Calculated properties

PET-MAD (a learned potential) run on a Σ11(332) grain boundary in W with O in hole 3 and H for its roomy atom finished: segregation energy per defect = -1.56 eV, boundary energy = 0.23 J/m², excess volume = 1.08 Å